First-principles data

At the ωB97M-V//ωB97X-D3(BJ) level, gaseous RuBr (name: ruthenium monobromide) shows a Ru 5s share of the extra electron's orbital in the relaxed anion of 69 %, a Br 4p share of the extra electron's orbital in the relaxed anion of 10 %, a share of the extra electron's orbital in the relaxed anion that lies outside the free atoms' occupied shells of 14 % and a root-mean-square radius of the extra electron's orbital in the relaxed anion of 2.3 Å.
According to transition-state theory on rev-vdW-DF2//r2SCAN+rVV10, MoO2Cl2 adsorbed on a full inhibitor layer of benzotriazole (bound by benzotriazole + OH* → C6H4N3* + H2O; 2.1 per nm²), less one molecule per cell, on amorphous SiO2 with 4.1×10¹⁴ OH/cm² (1.45 nm² cell, gas at 10 Pa) (remark: not checked against measurements; a better pose may have been missed; one patch of a glass that a learned potential made; the reference layer relaxed to a lower form; the slab has a lower form; with estimated vibrations) has a log10 of the equilibrium fractional coverage by the intact molecule, ignoring reactions (400 °C) of -8.8.
According to ωB97M-V//r2SCAN+rVV10, the etch step HBr(g) → Br (on 1 Si) + H (on 1 N) (HBr splitting its H-Br bond, starting over Si and N) on clean (0001) facet of β-Si3N4 (1.50 nm² cell) (remark: not checked against measurements; the surface is metastable, as it has a lower form) has an adsorption energy before reaction (negative if bound) of -0.83 eV and a reaction energy (from the separated reactants to the product) of -3.57 eV.
At the rev-vdW-DF2 level, atomic O on the Al/Ni-terminated NiAl(110) surface (the most weakly bound atom of an adsorbed layer of 10.0 O atoms/nm² (7 per cell), with the others left on the surface, most stable site) shows a largest displacement of a host atom (in the cell, from all its O atoms together) of 0.55 Å and a strain energy of the host lattice (in the cell, from all its O atoms together) of 2.81 eV.